Crystal; Space group; Case; Functional; N(E) within ~0.2 eV of EF [states/eV per atom]
TaB2(110) slab; I41/amd; 11.2 Å film; HISS; 0.189